Computed values

r²SCAN predicts that LiZr<sub>3</sub>N<sub>4</sub> (R-3m) has a net spin moment of 0.00 μ_B/atom. GGA-PBE gives NpRh2Si2 (Fmmm) a net spin moment of 0.00 μ_B/atom. r²SCAN+rVV10 gives Hg2NiPd3S6 (P-3m1) a net spin moment of 0.00 μ_B/atom. r²SCAN gives Li<sub>2</sub>Re<sub>2</sub>CN<sub>2</sub> (P6<sub>3</sub>/mmc) a net spin moment of 0.00 μ_B/atom. r²SCAN+rVV10 gives Cs<sub>2</sub>K<sub>4</sub>SbP (R-3m) a net spin moment of 0.00 μ_B/atom. r²SCAN+rVV10 gives Ne<sub>2</sub>MoS<sub>2</sub> (P3m1) a net spin moment of 0.00 μ_B/atom. r²SCAN gives Pd<sub>3</sub>Pb<sub>2</sub>S<sub>2</sub> (C2/c) a net spin moment of 0.00 μ_B/atom. r²SCAN gives Ge<sub>2</sub>OsS<sub>2</sub> (P2<sub>1</sub>/c) a net spin moment of 0.00 μ_B/atom. rev-vdW-DF2 predicts that GaTeCl<sub>7</sub> (P3) has a net spin moment of 0.00 μ_B/atom. r²SCAN+D4 predicts that PtXeF<sub>8</sub> (P-1) has a net spin moment of 0.00 μ_B/atom. r²SCAN predicts that Lu<sub>5</sub>Ni<sub>2</sub>Sb (I4/mcm) has a net spin moment of 0.00 μ_B/atom. r²SCAN gives Be<sub>7</sub>BAs<sub>3</sub> (Amm2) a net spin moment of 0.00 μ_B/atom.